orthorhombic Ge1 O4 Sn1 [Cmmm] / PBEsol / hole mass (harmonic mean over directions) 1.392 m_e
Bi2GaSbTe6, sheet, on the lattice of Bi2InSbTe6 / PBE / hole mass (harmonic mean over directions) 0.811 m_e
trigonal B2 Ga1 N2 P1 [P3m1], at 10 GPa / PW91 / hole mass (harmonic mean over directions) 0.374 m_e
monoclinic Cd3 S3 Se2 Zn2 [Cm], +2.25% uniaxial strain along [001] / optB88-vdW / hole mass (harmonic mean over directions) 0.246 m_e
Pb3Zr2O7 [I4/mmm] / PBE / hole mass (harmonic mean over directions) 0.518 m_e
In2GaAl2Sb5 [Cm], -4.5% biaxial strain in the (001) plane, other dimensions held / optB88-vdW / hole mass (harmonic mean over directions) 0.113 m_e
matlockite (PbFCl) [P4/nmm], at 6 GPa / GLLB-SC / hole mass (harmonic mean over directions) 0.841 m_e
Na2CdSnS4 [I-42m] / PBEsol / hole mass (harmonic mean over directions) 0.804 m_e
orthorhombic NaLiMg2F6 (sodium lithium magnesium fluoride) [Amm2], at 10 GPa / LDA / hole mass (harmonic mean over directions) 2.158 m_e
CuF2 (copper(II) fluoride), 2D sheet, +2.4% biaxial strain in its plane / rSCAN / hole mass (harmonic mean over directions) 3.236 m_e / largest spin moment on one atom 0.766 μB / energy relative to the unstrained cell 0.227 meV/atom / mean in-plane stress, positive in tension 1.396 N/m
La2YAl3O9 [P4/mmm], -0.75% biaxial strain in the (001) plane / r²SCAN (remark: doubtful) / hole mass (harmonic mean over directions) 0.956 m_e
otavite (cadmium carbonate), +0.75% biaxial strain in the (10-10) plane / PBE (remark: doubtful) / hole mass (harmonic mean over directions) 1.776 m_e
monoclinic Ge1 S1 Se1 Sn1 [Pm], +2% biaxial strain in the (001) plane / rev-vdW-DF2 / hole mass (harmonic mean over directions) 0.402 m_e / energy relative to the unstrained cell 4.417 meV/atom / mean in-plane stress, positive in tension 1.453 GPa
GaB4N5 [R3m], -1% biaxial strain in the (10-10) plane / r²SCAN+rVV10 / hole mass (harmonic mean over directions) 0.897 m_e
monoclinic Pb2 Se4 Si1 [P2_1/c], -1.5% biaxial strain in the (001) plane / PBEsol / hole mass (harmonic mean over directions) 0.418 m_e / energy relative to the unstrained cell 1.083 meV/atom / mean in-plane stress, positive in tension -0.394 GPa
hexagonal C2 Hf1 Si1 [P6_3mc] / LDA / hole mass (harmonic mean over directions) 0.349 m_e
orthorhombic Al5 B2 P7 [Imm2], +1.5% biaxial strain in the (001) plane / PBE / hole mass (harmonic mean over directions) 0.318 m_e
orthorhombic B3 In1 N4 [Imm2] / r²SCAN+D3(BJ)-ATM (remark: doubtful: the gap is so narrow that the bands may be inverted) / hole mass (harmonic mean over directions) 0.543 m_e
rhombohedral ZrGeO4 (zirconium germanate) [R-3m] / LDA (remark: doubtful) / hole mass (harmonic mean over directions) 2.362 m_e
BAlN2 [P-4m2] / LDA (remark: doubtful) / hole mass (harmonic mean over directions) 0.753 m_e
wolframite-type scandium niobate [P2/c], -2% biaxial strain in the (001) plane / PBEsol (remark: doubtful) / hole mass (harmonic mean over directions) 2.656 m_e
trigonal potassium hexafluorogermanate / r²SCAN (remark: doubtful) / hole mass (harmonic mean over directions) 6.432 m_e
In4GaP5 [Imm2], -2.4% uniaxial strain along [001] / LAK / hole mass (harmonic mean over directions) 0.257 m_e
monoclinic Al1 Br1 Cu1 I3 [Cm] / optB88-vdW / hole mass (harmonic mean over directions) 0.868 m_e